DFT results

Fm-3m ceria(110)/P-4m2 Ga₂AsP(100) [zincblende (110)] junction
functional: r²SCAN+rVV10
W_sep: 1.56 J/m^2
shortest interatomic distance across the interface: 1.90 Å
interfacial dipole shift: -1.84 eV

F-43m aluminum phosphide (110)/Pnnm OsAs₂(010) junction
functional: r²SCAN+rVV10
W_sep: 1.89 J/m^2
shortest interatomic distance across the interface: 2.47 Å
interfacial dipole shift: 0.18 eV

P-4m2 AlInP₂(100) [zincblende (110)]/P-4m2 Ga₂AsP(112) [zincblende (110)] junction, coincidence cell 4
functional: r²SCAN+rVV10
W_sep: 2.07 J/m^2
shortest interatomic distance across the interface: 2.35 Å
potential step due to the interface dipole: 0.01 eV

Fm-3m hafnium oxide (110)/Pm-3m thallium bromide (110) junction
functional: r²SCAN+rVV10
W_sep: 0.65 J/m^2
shortest interatomic distance across the interface: 2.54 Å
interfacial dipole shift: -0.32 eV

P6/mmm BaAg₅(0001)/Pm-3m SrTl(111) junction
functional: r²SCAN+rVV10
W_sep: 1.71 J/m^2
shortest interatomic distance across the interface: 3.20 Å
contact potential across the interface: 0.66 eV

P6₃/mmc thulium(10-10)/Cmcm zirconium disilicide (021) junction
functional: r²SCAN+rVV10
W_sep: 3.42 J/m^2
shortest interatomic distance across the interface: 2.76 Å
contact potential across the interface: -1.31 eV

Pm-3m LiTl(110)/R-3m boron(01-12) junction
functional: r²SCAN+rVV10
remark: this method failed a lab check: work of separation
W_sep: 1.94 J/m^2

Pnma Ca2Sn(001) on P-3m1 HfS2(0001)
functional: r²SCAN+rVV10
W_sep: 0.95 J/m^2
shortest interatomic distance across the interface: 2.71 Å
interfacial dipole shift: -2.31 eV

F-43m GaAs(110) on Fm-3m KCl(100)
functional: r²SCAN+rVV10
W_sep: 0.20 J/m^2
shortest interatomic distance across the interface: 2.43 Å
interfacial dipole shift: 1.09 eV

Al(001) on LaInO3(001) (orthorhombic perovskite structure)
functional: r²SCAN+rVV10
remark: this method failed its lab check
W_sep: 1.82 J/m^2
effective work of adhesion min(W_sep, 2γ_metal): 1.82 J/m^2
contact angle: 59 °

Cmc2₁ tungsten diphosphide (010)/P6/mmm niobium diboride (10-11) junction
functional: r²SCAN+rVV10
W_sep: 1.52 J/m^2
shortest interatomic distance across the interface: 1.94 Å
contact potential across the interface: 0.63 eV

I-42d copper gallium sulfide (110)/Pnma germanium selenide (001) junction
functional: r²SCAN+rVV10
W_sep: 0.42 J/m^2
shortest interatomic distance across the interface: 2.40 Å
interfacial dipole shift: 0.81 eV

Fm-3m hafnium nitride (100)/R-3m KTbS₂(10-11) junction
functional: r²SCAN+rVV10
remark: this method failed a lab check: work of separation
W_sep: 0.65 J/m^2

P6₃/mmc lanthanum(0001)/R-3m Ba₃Nb₂O₈(0001) junction
functional: r²SCAN+rVV10
remark: this method failed a lab check: work of separation
W_sep: 0.84 J/m^2

P6₃/mmc osmium(10-10)/I4₁/a calcium tungstate (101) junction
functional: r²SCAN+rVV10
remark: this method failed a lab check: work of separation
W_sep: 0.86 J/m^2

Pm-3m TmTl(100)/4H silicon carbide (11-20) junction
functional: r²SCAN+rVV10
remark: this method failed a lab check: work of separation
W_sep: 3.90 J/m^2